Relaxed structures from a DFT study of interstitial Ni at the perfect basal screw dislocation in GaN (P63mc)

They can include metastable forms and reference structures, such as a clean host or a free molecule. Learned potentials proposed many of the starting structures, and made any amorphous part.

The defect in the dipole's cell (Ga288N288Ni, charge +2), relaxed in r2SCAN:
577
Lattice="16.6421 -15.5336 1.5917 16.5744 15.5336 -1.592 0 0 12.7345" pbc="T T T"
N 23.263 7.478 -0.682
Ga 10.376 8.057 -0.627
N 12.216 7.438 -0.478
Ga 21.424 8.121 -0.519
N 21.435 10.063 -0.494
Ga 12.234 10.646 -0.48
N 21.409 4.915 -0.43
Ga 12.222 5.488 -0.424
N 17.742 7.462 -0.415
Ga 15.9 8.091 -0.404
N 15.907 10.04 -0.402
Ga 17.744 10.687 -0.396
Ga 21.335 2.997 -0.304
N 15.906 4.861 -0.328
Ga 17.733 5.517 -0.34
N 17.742 12.635 -0.316
Ga 15.907 13.266 -0.288
N 12.204 2.259 -0.197
N 17.726 2.274 -0.172
Ga 15.885 2.913 -0.168
N 15.926 -0.322 0.114
N 21.387 -0.326 0.08
Ga 17.742 0.328 0.076
Ga 12.237 0.315 0.17
N 3.857 2.28 0.217
N 17.768 -2.904 0.303
Ga 15.923 -2.273 0.286
Ga 29.743 2.916 0.258
N 12.245 -2.92 0.386
Ga 21.471 -2.296 0.393
N 10.43 -0.323 0.374
Ga 10.413 -2.265 0.534
Ga 25.659 0.326 0.592
N 25.926 2.281 0.589
Ga 7.607 2.901 0.56
N 7.61 4.851 0.611
N 10.4 -5.495 0.665
Ga 23.313 -4.867 0.671
N 23.312 -2.891 0.667
Ga 26.031 5.518 0.698
N 27.035 -5.525 0.943
Ga 6.701 -4.831 0.942
N 9.434 7.43 0.949
Ga 24.196 8.114 0.895
N 6.692 -2.881 0.968
N 24.181 4.885 0.974
Ga 9.442 5.476 0.962
Ga 27.083 -2.303 1.103
Ga 24.147 2.958 1.051
N 20.501 7.479 1.088
Ga 13.145 8.068 1.122
N 13.157 10.016 1.113
Ga 20.506 10.695 1.116
N 28.897 -2.94 1.223
Ga 4.857 -2.26 1.18
N 9.391 2.247 1.235
N 13.15 4.851 1.19
Ga 20.487 5.542 1.178
N 14.985 7.445 1.187
Ga 18.659 8.107 1.172
N 18.668 10.052 1.186
Ga 14.992 10.668 1.196
Ga 6.645 0.356 1.324
N 20.48 2.284 1.33
N 18.663 4.874 1.255
Ga 14.982 5.496 1.253
N 15 12.617 1.292
Ga 18.666 13.274 1.285
N 27.162 -0.379 1.442
N 4.839 -0.311 1.399
N 14.97 2.265 1.438
Ga 13.133 2.905 1.385
Ga 18.636 2.928 1.4
N 32.538 -0.318 1.469
Ga 1.154 0.331 1.492
Ga 28.911 0.332 1.475
N 18.697 -0.315 1.683
Ga 14.994 0.317 1.689
Ga 20.506 0.351 1.677
N 14.99 -13.267 1.758
Ga 18.677 -12.609 1.768
N 13.175 -0.326 1.776
N 28.799 2.273 1.845
Ga 4.792 2.927 1.848
N 18.691 -10.659 1.925
Ga 15.01 -10.03 1.948
N 15.007 -2.913 1.894
Ga 13.167 -2.274 1.95
Ga 18.689 -2.271 1.883
N 13.169 -10.675 2.031
Ga 20.529 -10.022 2.004
N 15.001 -8.082 2.005
Ga 18.689 -7.442 2.01
N 18.696 -5.488 1.991
Ga 15.004 -4.862 1.993
N 20.533 -2.898 1.98
Ga 9.444 0.32 1.956
N 6.589 2.248 2.03
N 20.53 -8.07 2.092
Ga 13.163 -7.446 2.082
N 13.167 -5.5 2.083
Ga 20.533 -4.862 2.06
N 24.561 -0.341 2.144
Ga 26.98 2.927 2.116
N 9.463 -2.9 2.168
N 26.975 4.862 2.25
Ga 6.659 5.479 2.192
N 9.453 -8.076 2.267
Ga 24.239 -7.469 2.3
N 24.254 -5.51 2.269
Ga 9.472 -4.845 2.268
Ga 24.318 -2.289 2.265
N 7.631 -5.475 2.514
Ga 26.102 -4.907 2.523
N 23.265 7.465 2.506
N 26.116 -2.965 2.628
Ga 7.641 -2.246 2.551
N 10.388 4.844 2.593
Ga 23.258 5.525 2.587
Ga 10.377 8.05 2.554
N 23.205 2.26 2.702
N 12.217 7.432 2.706
Ga 21.428 8.115 2.667
N 21.436 10.059 2.691
Ga 12.236 10.634 2.701
N 3.927 -2.891 2.772
Ga 29.815 -2.282 2.844
N 7.689 -0.305 2.763
Ga 10.375 2.9 2.825
N 21.424 4.886 2.759
Ga 12.222 5.483 2.759
Ga 17.736 5.511 2.844
N 17.745 7.457 2.769
Ga 15.904 8.085 2.78
N 15.913 10.034 2.784
Ga 17.748 10.684 2.789
Ga 21.394 2.945 2.895
N 15.907 4.858 2.857
N 17.752 12.631 2.871
Ga 15.92 13.262 2.9
N 29.835 -0.331 3.039
Ga 3.905 0.345 3.04
N 12.204 2.258 2.986
N 17.727 2.271 3.009
Ga 15.888 2.911 3.014
N 2.082 -0.311 3.058
Ga 26.176 0.274 3.118
Ga 31.648 0.322 3.097
N 17.754 -13.257 3.339
N 15.93 -0.323 3.294
N 21.486 -0.319 3.293
Ga 17.75 0.325 3.251
Ga 23.277 0.37 3.304
Ga 15.927 -12.617 3.361
Ga 12.237 0.314 3.353
N 3.859 2.28 3.402
Ga 29.755 2.914 3.438
N 15.93 -10.669 3.525
Ga 17.769 -10.026 3.523
N 17.768 -2.906 3.481
Ga 15.925 -2.273 3.468
N 21.457 -10.656 3.597
Ga 12.245 -10.03 3.648
N 17.766 -8.075 3.596
Ga 15.926 -7.445 3.595
N 15.93 -5.495 3.586
Ga 17.766 -4.859 3.572
N 12.245 -2.919 3.569
Ga 21.477 -2.284 3.565
N 10.429 -0.322 3.557
N 12.231 -8.085 3.682
Ga 21.462 -7.451 3.697
N 21.471 -5.492 3.666
Ga 12.242 -4.863 3.68
Ga 10.413 -2.264 3.717
N 26.022 2.216 3.698
Ga 7.606 2.902 3.746
Ga 10.396 -7.438 3.841
N 10.401 -5.492 3.849
Ga 23.311 -4.871 3.83
N 23.309 -2.905 3.801
N 7.609 4.853 3.797
N 23.298 -8.099 3.867
Ga 26.046 5.508 3.872
N 27.035 -5.534 4.124
Ga 6.7 -4.829 4.128
Ga 9.442 5.476 4.147
N 9.432 7.43 4.133
Ga 24.201 8.109 4.075
N 6.692 -2.88 4.154
Ga 24.22 2.914 4.194
N 24.211 4.855 4.157
Ga 27.072 -2.341 4.257
N 20.502 7.469 4.27
Ga 13.145 8.063 4.304
N 13.158 10.009 4.296
Ga 20.507 10.693 4.3
N 28.896 -2.952 4.405
Ga 4.857 -2.259 4.365
N 9.391 2.248 4.42
N 13.149 4.851 4.375
N 18.664 4.871 4.439
Ga 14.982 5.494 4.436
Ga 20.492 5.528 4.352
N 14.985 7.442 4.371
Ga 18.661 8.102 4.355
N 18.67 10.048 4.373
Ga 14.994 10.662 4.378
N 27.164 -0.407 4.536
Ga 6.644 0.356 4.509
N 20.471 2.273 4.514
N 15.004 12.61 4.474
Ga 18.667 13.273 4.473
N 4.838 -0.311 4.585
N 14.968 2.264 4.619
Ga 13.132 2.905 4.568
Ga 18.637 2.925 4.579
N 32.565 -0.322 4.668
Ga 1.169 0.332 4.683
Ga 28.937 0.302 4.663
Ga 20.501 0.336 4.832
N 15.007 -13.264 4.944
N 18.69 -0.321 4.861
Ga 14.993 0.317 4.868
Ga 18.679 -12.61 4.952
N 13.175 -0.327 4.959
N 28.825 2.248 5.028
Ga 4.792 2.929 5.033
N 18.691 -10.659 5.11
Ga 15.012 -10.031 5.131
N 15.008 -2.914 5.077
Ga 13.168 -2.274 5.133
Ga 18.688 -2.275 5.062
N 24.357 -0.337 5.115
Ga 9.443 0.32 5.14
N 13.172 -10.677 5.214
Ga 20.529 -10.024 5.188
N 15.003 -8.083 5.189
Ga 18.689 -7.443 5.194
N 18.694 -5.49 5.173
Ga 15.005 -4.863 5.176
Ga 20.532 -4.865 5.237
N 20.531 -2.904 5.154
N 6.588 2.249 5.215
N 20.529 -8.073 5.275
Ga 13.164 -7.448 5.265
N 13.168 -5.502 5.266
Ga 27.01 2.906 5.254
N 9.46 -8.083 5.449
N 24.241 -5.522 5.44
N 9.463 -2.9 5.352
Ga 24.265 -2.29 5.394
N 26.986 4.842 5.424
Ga 6.659 5.484 5.379
Ga 24.234 -7.478 5.478
Ga 9.472 -4.845 5.452
N 7.634 -5.478 5.697
Ga 26.081 -4.918 5.688
Ga 7.642 -2.245 5.735
N 23.268 7.458 5.683
Ga 10.37 8.061 5.738
N 26.068 -2.972 5.769
N 10.387 4.847 5.779
Ga 23.266 5.516 5.752
Ga 21.43 8.111 5.845
N 7.688 -0.304 5.947
N 23.199 2.256 5.87
N 21.427 4.885 5.941
Ga 12.219 5.488 5.944
N 12.212 7.44 5.891
N 21.439 10.056 5.874
Ga 12.236 10.624 5.882
N 3.928 -2.893 5.958
Ga 29.82 -2.296 6.023
Ga 26.072 0.293 5.978
Ga 10.375 2.902 6.01
N 15.905 4.859 6.041
Ga 17.733 5.512 6.023
N 17.742 7.458 5.952
Ga 15.901 8.086 5.964
N 15.909 10.035 5.972
Ga 17.746 10.684 5.973
Ga 21.39 2.946 6.063
N 17.744 12.632 6.056
Ga 15.91 13.261 6.087
N 29.85 -0.347 6.225
Ga 3.907 0.346 6.228
N 12.203 2.259 6.169
N 17.721 2.269 6.189
Ga 15.882 2.912 6.196
N 2.084 -0.312 6.253
Ga 31.655 0.319 6.282
Ga 17.738 0.324 6.423
Ga 23.211 0.357 6.407
N 17.76 -13.256 6.526
Ga 15.932 -12.616 6.549
N 15.923 -0.324 6.476
N 21.432 -0.325 6.484
Ga 12.236 0.315 6.535
N 3.86 2.281 6.588
Ga 29.754 2.905 6.624
N 15.931 -10.669 6.711
Ga 17.77 -10.025 6.709
N 17.771 -2.907 6.666
Ga 15.925 -2.275 6.651
Ga 21.452 -2.29 6.744
N 10.429 -0.322 6.74
N 21.457 -10.653 6.783
Ga 12.251 -10.036 6.831
N 17.767 -8.075 6.782
Ga 15.926 -7.447 6.78
N 15.931 -5.496 6.771
Ga 17.767 -4.861 6.756
N 12.245 -2.92 6.752
N 25.998 2.189 6.836
N 12.234 -8.09 6.866
Ga 21.457 -7.454 6.882
N 21.458 -5.497 6.851
Ga 12.242 -4.865 6.863
Ga 10.413 -2.264 6.901
Ga 7.607 2.904 6.93
Ga 10.399 -7.441 7.022
N 10.402 -5.495 7.032
Ga 23.297 -4.89 6.999
N 23.28 -2.932 6.955
N 7.61 4.856 6.981
Ga 26.053 5.502 7.047
N 23.298 -8.091 7.055
N 27.021 -5.514 7.305
Ga 6.702 -4.831 7.31
N 6.693 -2.882 7.337
Ga 24.225 2.94 7.322
N 24.212 4.87 7.332
Ga 9.441 5.482 7.33
N 9.429 7.44 7.316
Ga 24.204 8.107 7.252
Ga 27.066 -2.399 7.351
N 27.134 -0.452 7.412
N 20.501 7.475 7.449
Ga 4.859 -2.26 7.549
Ga 20.486 5.538 7.525
Ga 13.141 8.071 7.492
Ga 18.659 8.106 7.537
N 13.148 10.02 7.487
Ga 20.507 10.694 7.481
N 28.889 -2.965 7.577
N 9.391 2.249 7.604
N 13.147 4.854 7.559
N 18.66 4.876 7.621
Ga 14.979 5.498 7.619
N 14.981 7.447 7.555
N 18.669 10.051 7.556
Ga 14.986 10.668 7.563
Ga 6.646 0.357 7.693
N 20.459 2.283 7.693
N 14.979 12.619 7.658
Ga 18.666 13.274 7.655
N 4.841 -0.311 7.77
Ga 28.891 0.292 7.802
N 14.965 2.265 7.803
Ga 13.129 2.907 7.751
Ga 18.62 2.932 7.757
N 32.548 -0.323 7.865
Ga 1.159 0.331 7.873
N 18.661 -0.324 8.048
Ga 14.988 0.317 8.05
Ga 20.444 0.35 7.992
N 15.007 -13.267 8.131
Ga 18.679 -12.609 8.14
N 13.171 -0.327 8.142
N 24.233 -0.401 8.195
N 28.794 2.229 8.206
Ga 4.794 2.93 8.218
N 18.691 -10.659 8.296
Ga 15.011 -10.034 8.318
N 15.007 -2.915 8.26
Ga 13.167 -2.275 8.316
Ga 18.684 -2.279 8.251
Ga 9.445 0.321 8.324
N 13.171 -10.686 8.401
Ga 20.53 -10.022 8.374
N 15.001 -8.086 8.373
Ga 13.162 -7.452 8.45
Ga 18.689 -7.442 8.379
N 18.697 -5.487 8.36
Ga 15.004 -4.865 8.36
Ga 20.534 -4.861 8.426
N 20.537 -2.895 8.355
N 6.59 2.249 8.399
Ga 26.978 2.866 8.427
N 20.53 -8.07 8.464
N 13.167 -5.505 8.451
N 9.464 -2.9 8.535
N 9.463 -8.088 8.629
N 24.236 -5.489 8.633
Ga 9.473 -4.846 8.635
Ga 24.196 -2.36 8.562
N 26.973 4.818 8.604
Ga 6.661 5.489 8.563
Ga 24.233 -7.458 8.666
Ga 26.028 -0.098 8.827
N 7.635 -5.48 8.878
Ga 26.08 -4.887 8.876
N 26.057 -2.902 8.937
Ga 7.643 -2.246 8.918
Ga 23.258 5.537 8.922
N 23.266 7.471 8.862
Ga 10.369 8.069 8.919
N 23.193 2.351 9.015
N 10.387 4.849 8.96
Ga 21.427 8.118 9.027
N 3.927 -2.892 9.14
N 7.69 -0.304 9.131
N 21.416 4.911 9.121
Ga 12.218 5.491 9.128
N 12.208 7.443 9.074
N 17.741 7.463 9.135
Ga 15.899 8.091 9.147
N 21.437 10.061 9.057
Ga 12.219 10.654 9.066
Ga 29.788 -2.288 9.203
Ga 10.375 2.904 9.193
Ga 21.346 2.99 9.236
N 15.903 4.862 9.223
Ga 17.73 5.518 9.206
N 15.907 10.04 9.152
Ga 17.743 10.687 9.155
N 17.739 12.635 9.236
Ga 23.087 0.49 9.335
Ga 15.904 13.265 9.265
N 2.083 -0.312 9.436
N 29.768 -0.339 9.402
Ga 3.906 0.346 9.411
N 12.203 2.26 9.354
N 17.716 2.274 9.373
Ga 15.877 2.915 9.38
Ga 31.606 0.317 9.465
Ga 17.719 0.328 9.61
N 17.754 -13.257 9.712
Ga 15.925 -12.62 9.737
N 15.912 -0.325 9.66
N 21.423 -0.302 9.665
Ga 12.238 0.315 9.72
Ga 15.92 -2.275 9.835
N 3.859 2.281 9.771
Ga 29.726 2.905 9.81
N 15.929 -10.672 9.897
Ga 17.768 -10.026 9.894
Ga 17.765 -4.862 9.941
N 12.245 -2.92 9.936
N 17.766 -2.908 9.852
Ga 21.465 -2.279 9.949
N 10.43 -0.322 9.925
N 21.46 -10.651 9.967
Ga 12.24 -10.045 10.013
N 12.23 -8.097 10.05
N 17.765 -8.075 9.966
Ga 15.924 -7.447 9.964
N 15.929 -5.497 9.955
N 21.472 -5.483 10.038
Ga 12.242 -4.864 10.046
Ga 21.462 -7.445 10.067
Ga 10.414 -2.264 10.084
N 26.005 2.362 10.121
Ga 7.607 2.905 10.113
N 23.301 -8.084 10.24
Ga 10.397 -7.442 10.205
N 10.402 -5.496 10.215
Ga 23.309 -4.862 10.215
N 23.314 -2.872 10.208
N 7.611 4.856 10.163
Ga 26.056 5.498 10.233
Ga 24.202 8.106 10.438
N 27.016 -5.503 10.482
Ga 6.703 -4.833 10.492
N 6.693 -2.883 10.52
N 27.004 -0.357 10.512
Ga 24.148 3.022 10.539
N 24.191 4.919 10.519
Ga 9.442 5.484 10.513
N 9.432 7.442 10.498
Ga 27.01 -2.325 10.604
N 20.499 7.485 10.634
Ga 4.859 -2.26 10.732
N 13.149 4.853 10.74
Ga 20.479 5.552 10.714
N 14.98 7.449 10.738
Ga 13.14 8.076 10.672
Ga 18.656 8.111 10.721
N 13.146 10.028 10.659
N 18.667 10.055 10.738
Ga 14.984 10.673 10.744
Ga 20.505 10.696 10.665
N 28.846 -2.918 10.763
N 9.391 2.249 10.787
N 18.657 4.881 10.803
Ga 14.98 5.5 10.804
N 14.979 12.624 10.837
Ga 18.664 13.275 10.836
Ga 6.646 0.357 10.876
Ni 25.552 0.749 10.894
N 20.455 2.296 10.873
Ga 13.131 2.907 10.936
Ga 18.612 2.94 10.942
N 4.841 -0.312 10.952
N 32.535 -0.319 11.031
Ga 1.15 0.332 11.048
Ga 28.801 0.33 10.997
N 14.969 2.266 10.99
N 18.649 -0.323 11.223
Ga 14.991 0.318 11.24
Ga 20.418 0.365 11.179
N 14.982 -13.268 11.313
Ga 18.679 -12.609 11.323
N 13.173 -0.326 11.328
N 15.007 -2.914 11.446
Ga 18.681 -2.278 11.435
N 28.77 2.257 11.403
Ga 4.793 2.93 11.4
N 18.692 -10.658 11.479
Ga 15.004 -10.035 11.5
N 18.696 -5.487 11.543
Ga 15.003 -4.863 11.544
N 20.533 -2.897 11.535
Ga 13.167 -2.274 11.501
Ga 9.445 0.321 11.507
N 13.16 -10.685 11.586
Ga 20.53 -10.02 11.557
N 14.999 -8.086 11.557
N 20.531 -8.067 11.645
Ga 13.16 -7.45 11.631
Ga 18.689 -7.442 11.563
N 13.167 -5.504 11.633
Ga 20.533 -4.862 11.611
N 6.59 2.249 11.581
N 9.464 -2.901 11.718
Ga 26.977 2.935 11.716
Ga 6.66 5.486 11.745
N 9.463 -8.09 11.812
N 24.251 -5.485 11.826
Ga 9.473 -4.846 11.818
Ga 24.302 -2.342 11.846
N 26.971 4.868 11.822
Ga 24.237 -7.455 11.853
N 24.515 -0.416 11.879
N 7.634 -5.481 12.063
Ga 26.106 -4.895 12.082
Ga 7.643 -2.246 12.101
N 10.389 4.847 12.142
Ga 23.248 5.547 12.134
N 26.122 -2.938 12.185
N 23.176 2.341 12.2
N 3.925 -2.89 12.322
N 7.69 -0.304 12.314
Ga 29.789 -2.275 12.386
Ga 10.376 2.903 12.376
Ga 23.011 0.48 12.501
N 2.08 -0.311 12.611
N 29.76 -0.322 12.557
Ga 3.904 0.345 12.591
Ga 31.604 0.32 12.633
N 17.749 -13.256 12.891
Ga 15.92 -12.619 12.914
N 15.927 -10.671 13.077
N 21.459 -10.652 13.149
Ga 17.767 -10.026 13.075
N 17.765 -8.075 13.148
Ga 15.924 -7.446 13.146
N 15.93 -5.495 13.138
Ga 17.766 -4.859 13.126
Ga 12.243 -10.028 13.203
N 12.23 -8.085 13.234
N 21.473 -5.485 13.221
Ga 12.241 -4.865 13.23
Ga 21.463 -7.446 13.25
N 23.301 -8.089 13.42
Ga 10.393 -7.441 13.39
